DFT results

Within PBEsol, Pt [Fm-3m] is found to have a c44 of 77.91 GPa, a νH of 0.395, an isotropic aggregate VP of 4.180 km/s, a vt (polycrystal) of 1.742 km/s and an elastic-constant Debye temperature TD of 237.8 K. Measurements on it find a C44 of 76 GPa (fcc), a Poisson's ratio of 0.38 (293 K), a longitudinal speed of sound of 4080 m/s, or 4.08 km/s (fcc, 293 K), a transverse speed of sound of 1730 m/s (293 K) and a Debye temperature of 225 K.

Within SevenNet-l3i5 (machine-learned potential), trigonal InGa2NAs2 [P3m1, No. 156] is found to have a c44 of 15.26 GPa, a νH of 0.412, a Vickers hardness HV from an empirical formula of 1.793 GPa, an isotropic aggregate VP of 3.794 km/s, a vt (polycrystal) of 1.471 km/s and an elastic-constant Debye temperature TD of 179.7 K.

Within SevenNet-l3i5 (machine-learned potential), tetragonal Sr2SbH [P4/mmm, No. 123] is found to have a c44 of 13.41 GPa.

Within SevenNet-0+D3(BJ) (machine-learned potential), hexagonal In2GaAlSe6 [P-6m2, No. 187] is found to have a c44 of 19.22 GPa, a νH of 0.445, an isotropic aggregate VP of 3.616 km/s, a vt (polycrystal) of 1.142 km/s and an elastic-constant Debye temperature TD of 133.3 K.

Within PBEsol, trigonal PbZn2N2 [P-3m1, No. 164] is found to have a c44 of 43.23 GPa, a νH of 0.318, an isotropic aggregate VP of 4.663 km/s, a vt (polycrystal) of 2.410 km/s and an elastic-constant Debye temperature TD of 333.8 K.

MgSnN2 [P3m1] was studied in LDA (remark: doubtful), where its c44 equals 55.58 GPa, its νH equals 0.278, its isotropic aggregate VP equals 6.424 km/s, its vt (polycrystal) equals 3.560 km/s and its elastic-constant Debye temperature TD equals 493.7 K.

Cu was studied in r2SCAN, where its c44 equals 92.22 GPa, its νH equals 0.343, its isotropic aggregate VP equals 5.113 km/s, its vt (polycrystal) equals 2.498 km/s and its elastic-constant Debye temperature TD equals 370.6 K. Experimentally, it has a C44 of 75 GPa (from elastic measurements), a Poisson's ratio of 0.33 (fcc, polycrystal), a longitudinal speed of sound of 4760 m/s (fcc), a transverse speed of sound of 2.33 km/s (annealed) and a Debye temperature of 315 K (fcc, 298 K).

trigonal Ga2AlSb3 [P3m1, No. 156] was studied in PBE, where its c44 equals 23.94 GPa, its νH equals 0.242, its Vickers hardness HV from an empirical formula equals 4.215 GPa, its isotropic aggregate VP equals 4.089 km/s, its vt (polycrystal) equals 2.386 km/s and its elastic-constant Debye temperature TD equals 253.5 K.